tetragonal B₃Fe₅(101) surface (space group I4/mcm) was studied in DFT (r2SCAN), where its surface energy σ equals 2.80 J/m2.
NiAs-type beryllium telluride was studied in r²SCAN+rVV10, where its volume per atom equals 19.2 A^3/atom.
tetragonal MgTe₄Y₅(100) surface (space group I4/m) was studied in r²SCAN+rVV10 (remark: perhaps lowered by a distortion), where its surface energy σ equals 0.81 J/m2.
Within hybrid DFT (HSE06), orthorhombic Ca₃CdO₄ (space group Cmmm) is found to have a valence-band N_v*K* at the HSE06 level of 5.9, a HSE06 hole effective mass along the lightest direction of 1.36 m₀, a HSE06-calculated hole mass m_h along the highest-mass direction of 1.99 m₀, a smallest HSE06-calculated vertical energy distance from the hole band to the next band near the VB edge of 0.00 eV, an assured N_v*K* for holes (HSE06) of 5.1 and an assured DOS mass m_d* for holes from HSE06 of 4.34 m₀.
V7Ir (space group Im-3m) was studied in DFT (r2SCAN), where its bulk modulus B equals 226 GPa.
Within the Boltzmann equation for a metal (on r²SCAN's electron-phonon coupling, with PBEsol's spin-orbit correction), trigonal HfN₃Sc₂ (space group P3̄m1) is found to have an electronic mean free path ℓ at T = 300 K from r²SCAN, with any spin–orbit coupling correction included of 11.7 nm, a r2SCAN electron-phonon resistivity at 300 K, SOC-corrected where applicable of 13.24 micro-ohm cm, a r2SCAN square-wire resistivity ρ (w = 8 nm, T = 300 K, any SOC correction included) of 28.8 micro-ohm cm, a r2SCAN Drude scattering time τ of electrons at 300 K, including any SOC correction of 12.9 fs, a resistivity anisotropy ρ_max/ρ_min (r2SCAN, with any spin-orbit correction) of 1.38 and a phonon-limited resistivity at 300 K along the most conductive direction (r2SCAN, with any spin-orbit correction) of 12.02 micro-ohm cm.
Within DFT (r2SCAN), orthorhombic Lu₂O₆U (space group Immm) is found to have a computed E_g^dir of 1.58 eV.
trigonal Ba₅Cr₅O₁₄ (space group P3̄m1) was studied in r²SCAN+U, where its D_calc equals 5.71 g/cc and its energy above the convex hull of competing phases equals -1 meV/atom.
Within linear response in r²SCAN, orthorhombic Au₂Ba₆Pd (space group Pnnm) is found to have an electron-phonon mass enhancement parameter λ of 0.205.
tetragonal Al₂GeN₄Zn (space group I4̄2m) was studied in G0W0 from r²SCAN (with r²SCAN's spin-orbit coupling added), where its minimum vertical band gap from one-shot GW with spin-orbit coupling equals 4.67 eV and its computed energy difference between the lowest direct and fundamental quasiparticle gaps (G₀W₀ including spin–orbit coupling) equals 0.02 eV.
Within hybrid DFT (HSE06), kesterite-type Ag₂GeS₄Zn is found to have a volume per atom of 21.8 A^3/atom.
Within DFT (r2SCAN), tetragonal Nb₂O₆RbSr (space group P4/mmm) is found to have an RMS Fermi velocity v_F,rms of 6.21 10⁵ m/s, a plasma frequency along the a axis of 3.77 eV, an ω_p,b of 3.77 eV and an unscreened plasma frequency along c of 3.87 eV.